{"compound": "Mo3Al", "space_group": "Pm-3n", "system": "V_Mo–V_Al complex", "method": "RPBE", "remark": "not checked against measurements", "binding energy (positive if they attract) (Al vacancy and Mo vacancy) [eV]": -0.04}
{"compound": "coplanar N_Se–V_Se defect pair in 2D 2H-WSe2 (free-standing monolayer)", "method": "hybrid DFT (HSE06)", "remark": "not checked against measurements", "binding energy (positive if they attract) (between neutral defects) [eV]": 0.04}
{"compound": "CoSi", "space_group": "P213", "system": "Co-Si divacancy", "method": "RPBE", "remark": "not checked against measurements", "binding energy (positive if they attract) (Si vacancy and Co vacancy) [eV]": 0.23}
{"compound": "HfSi2", "space_group": "Cmcm", "system": "V_Hf–V_Si complex", "method": "DFT-PBEsol", "remark": "not checked against measurements", "binding energy (positive if they attract) (Si vacancy and Hf vacancy) [eV]": -0.33}
{"compound": "V_W substitution paired with a neighbouring S vacancy in unsupported monolayer 2H-WS2", "method": "r²SCAN+rVV10", "remark": "not checked against measurements", "binding energy (positive if they attract) (between neutral defects) [eV]": 0.12}
{"compound": "Rh2Si", "space_group": "Pnma", "system": "complex of one Rh atom on an Si site and one Si vacancy", "method": "RPBE", "remark": "not checked against measurements", "binding energy (positive if they attract) (Si vacancy and Rh on Si's site) [eV]": 0.09}
{"compound": "ZrSi2", "space_group": "Cmcm", "system": "V_Zr–V_Si complex", "method": "DFT-PBEsol", "remark": "not checked against measurements", "binding energy (positive if they attract) (Si vacancy and Zr vacancy) [eV]": -0.24}
{"compound": "PdSi", "space_group": "Pnma", "system": "V_Pd–V_Si complex", "method": "RPBE", "remark": "not checked against measurements", "binding energy (positive if they attract) (Si vacancy and Pd vacancy) [eV]": 0.12}
{"compound": "NbSi2", "space_group": "P6222", "system": "complex of one Si atom on an Nb site and one Nb vacancy", "method": "DFT (r2SCAN)", "remark": "not checked against measurements", "binding energy (positive if they attract) (Nb vacancy and Si on Nb's site) [eV]": 0.36}
{"compound": "TiSi2", "space_group": "Cmcm", "system": "V_Ti–V_Si complex", "method": "DFT-PBEsol", "remark": "not checked against measurements", "binding energy (positive if they attract) (Si vacancy and Ti vacancy) [eV]": -0.20}
{"compound": "Al3Y", "space_group": "P63/mmc", "system": "Al on Y's site paired with one Y vacancy", "method": "DFT (r2SCAN)", "remark": "not checked against measurements", "binding energy (positive if they attract) (Y vacancy and Al on Y's site) [eV]": 0.18}
{"compound": "Mo on Se's site beside a vacancy of Se in the same plane in free-standing monolayer 2H-MoSe2", "method": "rev-vdW-DF2", "remark": "not checked against measurements", "binding energy (positive if they attract) (between neutral defects) [eV]": 0.82}